Calculated properties

[MN15-L] 1T-silicon ditelluride: DOS near E_F (about ±0.2 eV) = 0.337 states/eV per atom, mean magnitude of the group velocity on the Fermi surface = 4.741 10⁵ m/s
[PET-MAD-S 1.6 (machine-learned potential)] Hg₃BeS₂Se₂ (Cmm2): modulus of rigidity (Hill average) = 21.61 GPa, isotropic Young's modulus in the Voigt–Reuss–Hill (VRH) scheme = 57.62 GPa, Hill-averaged Poisson ratio = 0.333, longitudinal wave velocity of the polycrystalline aggregate = 3.479 km/s, aggregate shear-wave velocity V_S = 1.740 km/s, elastic-constant Debye temperature T_D = 200.9 K